Within DFT-r2SCAN, Sn₂Zn₂La (space group No. 139) is found to have an electrons per atom (filled shells, Sn 5s) of 1.5, a band centre from the Fermi level (filled shells, Sn 5s) of -7.95 eV, an electrons per atom (filled shells, Sn 5p) of 3.4 and a band centre from the Fermi level (filled shells, Sn 5p) of -3.14 eV.

Within r2SCAN+rVV10, KRbAsH (space group No. 8) is found to have a field gradient Vzz (Rb) of 1.12 ×10²¹ V/m², a field gradient's asymmetry (Rb) of 0.46, a quadrupole coupling size (Rb) of 3.61 MHz, a highest NQR line (Rb) of 1.87 MHz, a field gradient Vzz (K) of 1.38 ×10²¹ V/m² and a field gradient's asymmetry (K) of 0.19.

InB₄O₇ (space group No. 31) was studied in DFT-r2SCAN, where its elastic constant (C44) equals 89.6 GPa, its elastic constant (C55) equals 119 GPa and its elastic constant (C66) equals 111 GPa.

Sc4AuS2 (space group Cmcm) was studied in DFT-r2SCAN, where its width of hyperbolic range equals 0.00 eV and its mean interband ε2 from 800 to 2500 nm equals 28.

Within DFT-r2SCAN, fcc titanium is found to have a computed band gap of 0.00 eV. In experiments on Ti (P63/mmc), the band gap is 0 eV (a metal, no gap).

Ta2Nb3 (space group Fmmm) was studied in DFT-r2SCAN, where its reflectance (450 nm) equals 51 %, its reflectance (550 nm) equals 47 %, its reflectance (633 nm) equals 50 % and its reflectance (650 nm) equals 53 %.

Ir₃Ru (space group No. 221) was studied in DFT-r2SCAN, where its mean Bader basin volume (Ru) equals 12.5 Å³ and its mean Bader basin volume (Ir) equals 14.5 Å³.

Within DFT-r2SCAN, Bi₂PtSc₆ (space group No. 189) is found to have a mean Bader charge (Sc) of 1.33 e, a mean Bader charge (Pt) of -3.67 e and a mean Bader charge (Bi) of -2.17 e.